- IrH3 → IrH2 + H (gas phase): CCSD(T)//ωB97X-D3(BJ) (remark: not checked against measurements) ΔE_diss(0 K) 3.22 eV
- unsupported 2-cation-layer (100) slab cleaved from ferroelectric o-HfO2 (Pca21), polar axis [001], H2O-covered surfaces (2 H2O/25 Å² each): LDA on r²SCAN+rVV10 geometries (remark: the same calculation in r2SCAN+rVV10 missed its lab check) γ_surf (mean of both faces, relative to the crystal and free H2O at 0 K) -0.5 J m-2
- single-layer GaS stacked on polar single-layer Ga2S3 with the α-In2Se3 structure, 1×1-on-1×1 interface, polar layer strained to the common lattice, its dipole oriented away from the GaS adjoining its hexacoordinate side: optB86b-vdW (remark: not checked against measurements) interlayer adhesion energy 19.95 meV Å⁻², vdW gap d_vdW (atomic plane to atomic plane) 3.080 Å, ΔV (vacuum above minus vacuum below) -1.389 V
- isolated neutral Al–Cu atom pair, in the lowest electronic state located: scalar-relativistic r²SCAN HOMO energy at 1.8 Å -4.44 eV, HOMO energy at 2 Å -4.53 eV
- a-InGaZnO4 at a low density of 5.53 g/cm³, O atom (of a hydroxyl; neighbours Zn at 1.87 Å (which has 4 O), Zn at 1.93 Å (4 O); H at 0.989 Å; 0.99 Å from the defect) at interstitial H (charge +1; as a hydroxyl; nearest metals Zn at 2.4 Å, Zn at 2.5 Å, Zn at 2.7 Å, In at 3.1 Å and Ga at 3.4 Å): LAK ΔSCF on r²SCAN geometries (remark: a learned potential made the glass; includes a lasting rearrangement of the glass; without the cell's charged background, about 0.2 eV higher per unit of positive charge) O 1s chemical shift in binding energy, referenced to the average of all O sites in the defect-free film 0.71 eV
- pseudomorphic Zn film on Zr(0001), θ = 1 ML: r²SCAN+rVV10 (remark: the slab's magnetism may be an artefact) electron work function 3.76 eV, shortest distance between the first layer and substrate Zr atoms 2.86 Å, surface-layer spin moment per atom, magnitude, from Hirshfeld analysis 0.16 Bohr magnetons
- a-Si3N4 with 4.3 NH2/nm² and 4.3 NH/nm², Mo(CO)6 adsorbed on a full inhibitor layer of acetic acid (bound by AcOH + NH2* → C2H3O2* + NH3; 4.3 per nm²), supercell area of 1.16 nm²: transition-state theory on ωB97M-V//r²SCAN+rVV10 (remark: not checked against measurements; one patch of a glass that a learned potential made; the slab has a lower form; with estimated vibrations) Arrhenius E_des for intact molecular desorption at 250 °C 0.56 eV, log10(k_des/s⁻¹) for molecular desorption at 150 °C 9.7, log10(k_des/s⁻¹) for molecular desorption at 250 °C 11.0, log10(k_des/s⁻¹) for molecular desorption at 350 °C 11.8
- indium monoarsenide (F-43m, no. 216), substitutional C on the In site at the (111) intrinsic stacking fault, defect charge of +1: r²SCAN (VASP) (remark: not checked against measurements; uncertain by about 0.005 eV from the potential step across the fault) dopant segregation energy at the site closest to the fault plane, taken from the side of the polar fault with the lower dopant energy, negative values meaning segregation is favored 0.023 eV, dopant segregation energy at the most favorable site near the fault, taken from the side of the polar fault with the lower dopant energy, negative values meaning segregation is favored -0.026 eV
- clean Cu(111) vs. amorphous SiO2 with 4.1 OH/nm², initial uptake of tetrakis(dimethylamido)zirconium after the inhibitor acetic acid (100 Pa; a full layer wherever it stays), gas-phase precursor at a pressure of 10 Pa: transition-state theory on r²SCAN+rVV10 (no better than guessing on published processes) (remark: this method missed its lab check on sticking probabilities; first steps on ideal surfaces, not a film's selectivity; one patch of a glass that a learned potential made; the limits are for a further step that takes 1 s or no time; the slab has a lower form; this approach missed its lab check on selectivity; uptake on Cu(111) is rough; uptake on SiO2 is rough) lower bound on the base-10 logarithm of the uptake rate on Cu(111) relative to SiO2 at 150 °C -11.4, lower bound on the base-10 logarithm of the uptake rate on Cu(111) relative to SiO2 at 250 °C -9.1, upper limit of log10(R_Cu(111)/R_SiO2) for uptake at 150 °C -2.7, upper limit of log10(R_Cu(111)/R_SiO2) for uptake at 250 °C -2.0
- ZrGa2-type Al2Ti, with lattice parameters ordered a < b: RPBE (remark: not checked against measurements) Sharvin conductance per unit area through the (001) plane 0.322 ×10¹⁵ S/m², Sharvin conductance per unit area through the (100) plane 0.461 ×10¹⁵ S/m², Sharvin conductance per unit area through the (010) plane 0.384 ×10¹⁵ S/m², Sharvin conductance per unit area through the (110) plane 0.448 ×10¹⁵ S/m², Sharvin conductance per unit area through the (101) plane 0.415 ×10¹⁵ S/m², Sharvin conductance per unit area through the (011) plane 0.327 ×10¹⁵ S/m²
- amorphous Si-O-C network in which 9% of the atoms are C and none are H (model stoichiometry Si42C10O64), reaction Si-O + H2O → Si-OH + H-O of one molecule with one Si-O bond, one bond selected for low ETS, r = 1.67 Å, CN(attacked Si) = 4 O, CN(leaving O) = 2 Si, θ(Si–O–Si) = 133°: r²SCAN on r²SCAN+rVV10 geometries (remark: not checked against measurements; the glass is a bond-switching model; other bonds change too) relative energy ΔE of the reactant complex (free gas + empty glass = 0) -0.67 eV
- substitutional Sb on Si sites at the (113) twin boundary of C54-TiSi2, area per solute 0.72 nm², axis convention a < b < c: RPBE (remark: not checked against measurements; the fracture surfaces are metastable) effect of solute on work of separation, per solute atom, Rice-Wang (positive = cohesion-enhancing, negative = embrittling), ground-state solute site on either fracture surface -1.23 eV
- methylated amorphous SiO2 with 2.8 × 10¹⁴ Si-CH3/cm² and 1.4 × 10¹⁴ OH/cm² (SiOCH model), reaction OH* + Hacac → acac* + H2O (Hacac = acetylacetone (enol)), surface cell area 1.45 nm², p = 10 Pa: transition-state theory on rev-vdW-DF2//r²SCAN+rVV10 (remark: this method missed its lab check on sticking probabilities; a higher saddle may lie on the way; a lower path may exist; one patch of a glass that a learned potential made; the slab may have a lower form) Arrhenius activation energy at 250 °C, relative to the adsorbed state 1.37 eV, common logarithm of the forward reaction rate coefficient (per second, from the adsorbed state) at 250 °C -1.1, decadic logarithm of the reverse reaction rate constant, k in s⁻¹, at 250 °C 8.4, log10 of the reactive sticking probability at 250 °C -12.1
- otherwise H-covered Si(110), reaction SiHCl3(g) → SiHCl2* + Cl* (dissociative adsorption; SiHCl2 goes to the Ge atom and Cl to the Si atom) at two bonded surface atoms (bare Si and bare Ge), 1.25 nm² cell: transition-state theory on rev-vdW-DF2//r²SCAN+rVV10 (remark: r2SCAN+rVV10 missed its lab check on barriers) log10 of the rate coefficient in s⁻¹ for crossing the barrier out of the adsorbed state at 800 °C 10.1, log10 of the rate coefficient in s⁻¹ for crossing the barrier out of the adsorbed state at 1000 °C 10.3
- gas-phase reaction Ir(allyl)(CO)2 → Ir(CO)2 + allyl: r²SCAN-D4//PBE0-D3(BJ) (remark: not checked against measurements; spin-orbit coupling is treated only roughly) enthalpy of bond dissociation at 298 K 327.1 kJ mol⁻¹
- reaction CoCp(CO)2* → Co(CO)2* + (Cp)* on Si-terminated CoSi2(111): optB88-vdW//rev-vdW-DF2 (remark: the same calculation in rev-vdW-DF2 missed its lab check; DFT didn't follow the whole path) forward activation barrier from the adsorbed reactant 0.72 eV, transition-state level on the energy profile, with the gas-phase reactant as zero -0.60 eV